Computed values

Ga dangling bond (backed by two As and one O) with added H near the interface of Al2O3 on cation-terminated In0.5Ga0.5As(001), in In₀.₅Ga₀.₅As, 0.3 Å from the lower cation-terminated In₀.₅Ga₀.₅As(001)/Al₂O₃ interface (no. 2) | HSE (remark: one site in one model; shallow levels aren't counted; a lower structure may be missing) | charge state stable throughout the band gap of In₀.₅Ga₀.₅As 0.00 e